Calculated properties

Q: What does r2SCAN+rVV10 give for Sc13Os3Br16 in Pnnm?
A: The net magnetization is 0.03 μB/atom.

Task: estimate the r2SCAN meta-GGA result for monoclinic F₇K₂RbZr in No. 8.
Answer: electron mass parallel to the c-axis 0.80 m₀, m_e*[010] 0.85 m₀ and electron effective mass perpendicular to the bc plane 0.94 m₀

Task: estimate the r2SCAN+U result for rhombohedral Ba₃CoO₆Sc in No. 167.
Answer: electron effective mass m_n* (density of states) 14 m₀, N_c at 300 K 1.3e+21 cm⁻³, energy offset of the second conduction band from the first 0.00 eV, hole eff. mass 7.6 m₀, valence-band density-of-states effective mass 7.3 m₀ and valence-band effective DOS at 300 K 5e+20 cm⁻³

Task: estimate the r2SCAN meta-GGA result for monoclinic AuCa₂Si₂ in No. 12.
Answer: Fermi-level density of states 0.32 per eV per atom

Q: What does r2SCAN meta-GGA give for tetragonal CoHf₂Ni₉ in No. 123?
A: The formation enthalpy is -0.28 eV/atom.

Q: What does r2SCAN meta-GGA give for monoclinic CoRhSn₄ in No. 15?
A: The net magnetization is 0.00 μB/atom.

Task: estimate the r2SCAN meta-GGA result for tetragonal Cu₂NbTi₂Zn₅ in No. 127.
Answer: titanium electric field gradient (V_zz) 3.56 ×10²¹ V/m², Ti-site field-gradient asymmetry parameter 0.06, magnitude of C_Q(Ti) 21.3 MHz, highest NQR transition frequency for Ti 4.56 MHz, niobium electric field gradient (V_zz) 2.71 ×10²¹ V/m² and Nb-site field-gradient asymmetry parameter 0.00

Q: What does r2SCAN meta-GGA give for cubic MnNiRuSi in No. 216?
A: The ⟨q_Bader⟩(Mn) is 0.77 e, the ⟨q_Bader⟩(Ni) is -0.20 e, the ⟨q_Bader⟩(Ru) is -0.89 e and the ⟨q_Bader⟩(Si) is 0.33 e.

Task: estimate the r2SCAN meta-GGA result for Ca3InO in Pm-3m.
Answer: shear modulus μ 30.4 GPa, elastic modulus (E) 76.9 GPa, lateral contraction ratio ν 0.26, mass density 3.63 g/cc, bulk modulus of elasticity 54.2 GPa and universal anisotropy index A^U 2.2

Task: estimate the r2SCAN meta-GGA result for HfTa3Ga2 in Fmm2.
Answer: ⟨q_Bader⟩(Hf) 1.26 e, ⟨q_Bader⟩(Ta) 0.41 e and ⟨q_Bader⟩(Ga) -1.25 e

Task: estimate the r2SCAN meta-GGA result for monoclinic Co₂Rh₃ in No. 12.
Answer: net magnetization 1.24 μB/atom

Task: estimate the r2SCAN meta-GGA result for cubic CrIrNbTi in No. 216.
Answer: calculated energy gap including spin-orbit interaction 0.00 eV